Simulation summary

Calculations on dihafnium sulfide (Hf2S) (P6_3/mmc) with HSE06 yield a calculated electronic band gap of 0.00 eV.
With HISS, we obtain for the (11-20) facet of MgRh3In2 (P-3m1) (8.9 Å film) a DOS near EF (about ±0.2 eV) of 0.291 states/eV per atom.